Calculated properties

TlIn3S4 (thallium indium sulfide) (I-42m, tetragonal) | GGA-PBEsol (remark: doubtful: the cell and its end members may not have kept one structure) | ΔE_mix vs. I4/mcm TlS and I4/mcm InS 94.50 meV per atom